DFT results

When MoCr2S2Se4 (P3m1, No. 156) is calculated with r2SCAN+rVV10, the formation enthalpy is -0.63 eV per atom.
We ran r2SCAN on Cu3Pt4 (R3, No. 146) and found that its formation enthalpy is -0.14 eV per atom.
When C5P4 (R3c, No. 161) is calculated with PET-MAD-S 1.6+D3(BJ) (machine-learned potential), the formation enthalpy is 1.19 eV per atom.
We ran r2SCAN+SOC on ZrCaN2 (I41/amd, No. 141) (remark: doubtful: it includes the strain energy of another functional's geometry) and found that its formation enthalpy is -1.68 eV per atom.
When Bi4Mg4Na2KCs (I4mm, No. 107) is calculated with PET-OMAD-S (machine-learned potential), the formation enthalpy is -0.44 eV per atom.
We ran PBEsol on YS2 (C2/m) and found that its formation enthalpy is -1.82 eV per atom.
When In4BaO7 (Pmmn, No. 59) is calculated with PBEsol, the formation enthalpy is -1.78 eV per atom.
When WV3 (Immm, No. 71) is calculated with RPA@r2SCAN, the formation enthalpy is -0.02 eV per atom.
We ran rev-vdW-DF2 on PtNbHfS6 (P3m1, No. 156) and found that its formation enthalpy is -1.11 eV per atom.
When Pb3SSe2 (C2/c) is calculated with r2SCAN, the formation enthalpy is -0.67 eV per atom.
When ZnMgSe2 (Cm) (Cm order) is calculated with HSE06, the formation enthalpy is -1.13 eV per atom.
We ran SCAN on CdInCsCl6 (P312, No. 149) (remark: doubtful: it includes the strain energy of another functional's geometry) and found that its formation enthalpy is -1.62 eV per atom.
We ran PBEsol on Bi4Mg2Sr3 (C2/m, No. 12) and found that its formation enthalpy is -0.71 eV per atom.
We ran LDA on TiGeO4 (Cmmm, No. 65) and found that its formation enthalpy is -2.71 eV per atom.
When Al4Cu2Fe (I4/mmm, No. 139) is calculated with r2SCAN, the formation enthalpy is -0.19 eV per atom.
When PdMn2Ti3 (P4/mmm, No. 123) is calculated with OFR2 (remark: doubtful: it includes the strain energy of another functional's geometry), the formation enthalpy is -0.44 eV per atom.
When BiCdAsO5 (P-1, No. 2) is calculated with HSE06, the formation enthalpy is -1.34 eV per atom.
We ran BEEF-vdW on PdFeSc4 (P4/mmm, No. 123) and found that its formation enthalpy is -0.30 eV per atom.
We ran WC on Al3CuRu (I4mm, No. 107) (remark: doubtful: it includes the strain energy of another functional's geometry) and found that its formation enthalpy is -0.42 eV per atom.
When VTaN2 (P-3m1, No. 164) is calculated with AM05 (remark: doubtful: it includes the strain energy of another functional's geometry), the formation enthalpy is -1.31 eV per atom.
When GaAgP2Se6 (P-31c, No. 163) is calculated with rMS-RPBEl (remark: doubtful: it includes the strain energy of another functional's geometry), the formation enthalpy is -0.14 eV per atom.
When CdCuTiSe4 (I-4) is calculated with SCAN (remark: doubtful: it includes the strain energy of another functional's geometry), the formation enthalpy is -0.60 eV per atom.
When Rb3ClBr2 (P-3m1, No. 164) is calculated with r2SCAN, the formation enthalpy is -2.13 eV per atom.
When Ga4Cu2AsPSe4 (C222, No. 21) is calculated with PET-OMAD-S (machine-learned potential), the formation enthalpy is -0.42 eV per atom.